| Compound | System | Theory | Remark | Activation energy for molecular desorption from the Arrhenius equation at 250 °C [eV] | log10 of the molecular desorption rate constant in s⁻¹ at 150 °C | log10 of the molecular desorption rate constant in s⁻¹ at 250 °C | log10 of the molecular desorption rate constant in s⁻¹ at 350 °C |
|---|---|---|---|---|---|---|---|
| amorphous SiO2 with 4.1 OH per nm² | W(CO)6 adsorbed on a full inhibitor layer of (dimethylamino)trimethylsilane (bound by SiMe3(NMe2) + H* → SiC3H9* + C2H7N; 2.8 per nm²), less one molecule per cell,, 1.45 nm² cell | transition-state theory on ωB97M-V//r2SCAN+rVV10 | not checked against measurements; one patch of a glass that a learned potential made; the slab has a lower form; with estimated vibrations | 0.56 | 9.9 | 11.2 | 12.0 |